First-principles data

Formula & Theory & Remark & Log10 of the rate per molecule in s⁻¹ under 100 Pa of the co-reactant (200 °C) & Log10 of the rate per molecule in s⁻¹ under 100 Pa of the co-reactant (300 °C) & Log10 of the rate per molecule in s⁻¹ under 100 Pa of the co-reactant (400 °C) \\
\hline
gas-phase reaction PdCp(allyl) + NH3 → PdCp(NH2) + propene & transition-state theory on r2SCAN-D4//PBE0-D3(BJ) & not checked against measurements; the saddle lies below the separated products; a ground state's spin is unsure; the barrier from the reactants' complex may be much higher & -7.3 & -4.8 & -3.7 \\
the gas-phase reaction HfBr4 + HF → HfFBr3 + HBr & transition-state theory on CCSD(T)//PBE0-D3(BJ) & not checked against measurements; the barrier from the reactants' complex may be much higher & 2.3 & 2.6 & 2.7 \\